DFT results

When K₂Bi₃Pb intermetallic [R3̄m] is calculated with r2SCAN (remark: doubtful: the cell and its end members may not have kept one structure), the energy of mixing from KBi2 and KPb2 in the Fd-3m structure is -9.939 meV/atom.